DFT results

DFT (PBEsol) gives a (110) thin film of O4 Ti1 W1 (~7 Å thick ({100} of the parent tetragonal lattice)) a density of states within about 0.2 eV of the Fermi level of 0.335 states/eV per atom.
DFT (PBEsol) gives tetragonal Rh5 Ta4(100) surface [No. 139] (d_slab = 8.4 Å) a density of states within about 0.2 eV of the Fermi level of 0.862 states/eV per atom.
r2SCAN meta-GGA predicts that cubic Al1 Cu1 Mn1 Pt1 [No. 216] has a density of states within about 0.2 eV of the Fermi level of 0.365 states/eV per atom, a mean Fermi velocity of 7.932 10⁵ m/s, a spin polarisation near the Fermi level of -17.99 %, a shear modulus (Hill average) of 41.26 GPa, a Young's modulus (Hill average) of 114.0 GPa and an elastic constant C11 of 172.6 GPa.
r2SCAN meta-GGA predicts that orthorhombic Al2 Co1 Y1(001) surface [No. 63] (d_slab = 7.0 Å) has a density of states within about 0.2 eV of the Fermi level of 0.516 states/eV per atom.
r²SCAN+SOC predicts that tetragonal Ti1 Zn3 Zr2(101) surface [No. 123] (d_slab = 9.2 Å) has a density of states within about 0.2 eV of the Fermi level of 0.972 states/eV per atom.
DFT (PBEsol) predicts that tetragonal Au3 Bi1 Mg2(110) surface [No. 123] (d_slab = 4.7 Å) (remark: doubtful) has a density of states within about 0.2 eV of the Fermi level of 0.549 states/eV per atom.
r²SCAN-L gives tetragonal In1 Mg1 Zr2 [No. 139] a density of states within about 0.2 eV of the Fermi level of 0.909 states/eV per atom and a mean Fermi velocity of 3.639 10⁵ m/s.
HSE06 hybrid DFT gives the (001) surface of YCu4P2 [P42/mnm] (7.5 Å film) a density of states within about 0.2 eV of the Fermi level of 0.204 states/eV per atom.